{"compound": "HfSiO4", "space_group": "I41/amd", "system": "B on Si's site next to N on O's site, in its lowest form at each charge", "method": "HSE06", "remark": "the supercell may bias an open shell's anisotropy; not checked against measurements", "slope of the formation energy with tensile biaxial strain in the (001) plane (charge -1, Fermi level at the valence band top) [meV/%]": 42, "slope of the formation energy with tensile strain under uniaxial stress along [100] (charge -1, Fermi level at the valence band top, minimum over orientations) [meV/%]": -2, "slope of the formation energy with tensile strain under uniaxial stress along [100] (charge -1, Fermi level at the valence band top, maximum over orientations) [meV/%]": 43}
{"compound": "monoclinic zirconia", "space_group": "P2₁/c", "system": "Ti atom occupying a Zr lattice site next to a native O interstitial (Ti_Zr–Oᵢ), ground-state configuration in each charge state", "method": "r²SCAN", "remark": "the supercell may bias an open shell's anisotropy; not checked against measurements", "slope of the formation energy with tensile biaxial strain in the (001) plane (charge +1, Fermi level at the valence band top) [meV/%]": 99, "slope of the formation energy with tensile strain under uniaxial stress along [100] (charge +1, Fermi level at the valence band top) [meV/%]": -3}
{"compound": "cassiterite (tin dioxide)", "system": "N atom occupying an O lattice site next to a Nb atom occupying a Sn lattice site (N_O–Nb_Sn), ground-state configuration in each charge state", "method": "DD-r2SCAN", "remark": "the pair may not be bound; the supercell may bias an open shell's anisotropy; not checked against measurements", "slope of the formation energy with tensile biaxial strain in the (001) plane (charge +1, Fermi level at the valence band top) [meV/%]": -50, "slope of the formation energy with tensile strain under uniaxial stress along [100] (charge +1, Fermi level at the valence band top) [meV/%]": -10}
{"compound": "monoclinic hafnium oxide", "space_group": "P2₁/c", "system": "Nb atom occupying a Hf lattice site next to an Y atom occupying a Hf lattice site (Nb_Hf–Y_Hf), ground-state configuration in each charge state", "method": "HSE06", "remark": "the supercell may bias an open shell's anisotropy; not checked against measurements", "slope of the formation energy with tensile biaxial strain in the (001) plane (charge -1, Fermi level at the valence band top) [meV/%]": -125, "slope of the formation energy with tensile strain under uniaxial stress along [100] (charge -1, Fermi level at the valence band top) [meV/%]": -72}
{"compound": "α-quartz SiO2", "space_group": "P3221", "system": "Ga on Si's site next to Ga on Si's site, in its lowest form at each charge", "method": "HSE06", "remark": "the supercell may bias an open shell's anisotropy; not checked against measurements", "slope of the formation energy with tensile biaxial strain in the (001) plane (charge -1, Fermi level at the valence band top) [meV/%]": -82, "slope of the formation energy with tensile strain under uniaxial stress along [100] (charge -1, Fermi level at the valence band top, minimum over orientations) [meV/%]": -55, "slope of the formation energy with tensile strain under uniaxial stress along [100] (charge -1, Fermi level at the valence band top, maximum over orientations) [meV/%]": -30}
{"compound": "corundum (alumina)", "system": "Hf atom occupying an Al lattice site next to a La atom occupying an Al lattice site (Hf_Al–La_Al), ground-state configuration in each charge state", "method": "HSE06", "remark": "the supercell may bias an open shell's anisotropy; not checked against measurements", "slope of the formation energy with tensile biaxial strain in the (001) plane (charge 0) [meV/%]": -994, "slope of the formation energy with tensile strain under uniaxial stress along [100] (charge 0) [meV/%]": -348}
{"compound": "rutile germanium dioxide", "space_group": "P4₂/mnm", "system": "Os atom occupying a Ge lattice site (Os_Ge), ground-state configuration in each charge state", "method": "r²SCAN", "remark": "the spin is unsure; the supercell may bias an open shell's anisotropy; not checked against measurements", "slope of the formation energy with tensile biaxial strain in the (001) plane (charge +1, Fermi level at the valence band top) [meV/%]": -74, "slope of the formation energy with tensile strain under uniaxial stress along [100] (charge +1, Fermi level at the valence band top) [meV/%]": -20}
{"compound": "bixbyite In2O3", "space_group": "Ia-3", "system": "Hf on In's site next to N on O's site, in its lowest form at each charge", "method": "HSE06", "remark": "the pair may not be bound; the supercell may bias an open shell's anisotropy; not checked against measurements", "slope of the formation energy with tensile biaxial strain in the (001) plane (charge +1, Fermi level at the valence band top, minimum over orientations) [meV/%]": -41, "slope of the formation energy with tensile biaxial strain in the (001) plane (charge +1, Fermi level at the valence band top, maximum over orientations) [meV/%]": -5, "slope of the formation energy with tensile strain under uniaxial stress along [110] (charge +1, Fermi level at the valence band top, minimum over orientations) [meV/%]": -27, "slope of the formation energy with tensile strain under uniaxial stress along [110] (charge +1, Fermi level at the valence band top, maximum over orientations) [meV/%]": 1}
{"compound": "Cu2O", "space_group": "Pn-3m", "system": "Zn on Cu's site next to Zn on Cu's site, in its lowest form at each charge", "method": "DD-r2SCAN", "remark": "the supercell may bias an open shell's anisotropy; not checked against measurements", "slope of the formation energy with tensile biaxial strain in the (001) plane (charge +1, Fermi level at the valence band top, minimum over orientations) [meV/%]": -31, "slope of the formation energy with tensile biaxial strain in the (001) plane (charge +1, Fermi level at the valence band top, maximum over orientations) [meV/%]": 13, "slope of the formation energy with tensile strain under uniaxial stress along [110] (charge +1, Fermi level at the valence band top, minimum over orientations) [meV/%]": -15, "slope of the formation energy with tensile strain under uniaxial stress along [110] (charge +1, Fermi level at the valence band top, maximum over orientations) [meV/%]": 4}
{"compound": "rhombohedral perovskite lanthanum aluminate", "system": "Sr atom occupying a La lattice site next to H at an interstitial site (Sr_La–Hᵢ), ground-state configuration in each charge state", "method": "HSE06", "remark": "rough, as the host's stress is far from linear; the supercell may bias an open shell's anisotropy; depends on the cell's size; not checked against measurements", "slope of the formation energy with tensile biaxial strain in the (001) plane (charge +1, Fermi level at the valence band top) [meV/%]": -89, "slope of the formation energy with tensile strain under uniaxial stress along [100] (charge +1, Fermi level at the valence band top, minimum over orientations) [meV/%]": -71, "slope of the formation energy with tensile strain under uniaxial stress along [100] (charge +1, Fermi level at the valence band top, maximum over orientations) [meV/%]": 46}